Computed values

hexagonal tungsten monocarbide, Cl on the C site (Cl_C), 1 out of 18 / r2SCAN / electronic density of states near the Fermi level (within about 0.4 eV) 0.129 states/eV per atom
NbWSe4 (P-6m2), As substituting for Se (next to 3 W), 1 in 16 / GFN1-xTB (tight binding) / electronic density of states near the Fermi level (within about 0.4 eV) 0.740 states/eV per atom
L11 PtCu (R-3m), neutral Cu vacancy defect (Vac_Cu), 32 atoms/cell / PBEsol / electronic density of states near the Fermi level (within about 0.4 eV) 0.555 states/eV per atom
ZrSnSe4 (P2/m), Ga on the Sn site (Ga_Sn), biaxially strained by -3% in (100) (hexagonal {0001}), doped at 1 in 4 / optB88-vdW (remark: doubtful) / electronic density of states near the Fermi level (within about 0.4 eV) 0.286 states/eV per atom
Li2PdAl (F-43m), neutral Pd-on-Al antisite defect (Pd_Al), 32 atoms/cell / PBE / electronic density of states near the Fermi level (within about 0.4 eV) 0.391 states/eV per atom
TiTaRu2 (Fm-3m), neutral H interstitial (H_i), 32 atoms/cell / PBE (remark: doubtful) / electronic density of states near the Fermi level (within about 0.4 eV) 0.718 states/eV per atom
TaSiC2 (P63mc), Sb on the Ta site (Sb_Ta), 25% Sb doping / r2SCAN / electronic density of states near the Fermi level (within about 0.4 eV) 0.232 states/eV per atom
ordered Sn0.25Si0.25Ge0.5 (R3m) / optB86b-vdW / electronic density of states near the Fermi level (within about 0.4 eV) 0.083 states/eV per atom
PdNiGeSi (Pmn21) / PBEsol / electronic density of states near the Fermi level (within about 0.4 eV) 0.298 states/eV per atom
Pt5Au3Ag2 (P1) / PBE (remark: doubtful) / electronic density of states near the Fermi level (within about 0.4 eV) 0.713 states/eV per atom
Al4N3As (Amm2) / PBEsol / electronic density of states near the Fermi level (within about 0.4 eV) 0.103 states/eV per atom
HfWTi2O8 (Cmm2) / PBEsol / electronic density of states near the Fermi level (within about 0.4 eV) 0.419 states/eV per atom / spin polarization near E_F 29.39 % / largest local spin magnetic moment μ_spin 0.610 μ_B
NbGeSb (P4/nmm), Bi on the Sb site (Bi_Sb), 1 out of 8 / PBE / electronic density of states near the Fermi level (within about 0.4 eV) 0.272 states/eV per atom
Sc2ZrAs2Se2 (Pmmm) / PBEsol / electronic density of states near the Fermi level (within about 0.4 eV) 0.365 states/eV per atom
C15 LaRu2 (Fd-3m) / PBE+SOC / electronic density of states near the Fermi level (within about 0.4 eV) 1.442 states/eV per atom
RuCuAl2 (P4/mmm) / r2SCAN / electronic density of states near the Fermi level (within about 0.4 eV) 0.283 states/eV per atom